Calculated properties

Crystal & Space group & Case & Functional & Remark & Result \\
\hline
3C-SiC & F-43m & F on C's site, net spin 0 μB at charge +3 and 1 μB at charge +2 & r²SCAN & such values missed their lab check & spectral width of the emission at T = 0 K (e⁻ capture, initial q = +3) 0.27 eV; emission FWHM at 0 K for hole capture in charge state +2 0.29 eV \\
α-quartz GeO$_2$ & P3$_1$21 & F–Al defect pair ($\mathrm{F_{O}}$–$\mathrm{Al_{Ge}}$), charge 0, atom: O with 1 Al at 1.70 Å and 1 Ge at 1.72 Å, 1.7 Å from the defect & r2SCAN ΔSCF & such values missed their lab check & O 1s XPS chemical shift relative to the defect-free host -0.76 eV; initial-state component of the oxygen 1s XPS chemical shift, referenced to the defect-free host -1.05 eV; final-state contribution to the O 1s core-level shift relative to the perfect crystal 0.29 eV \\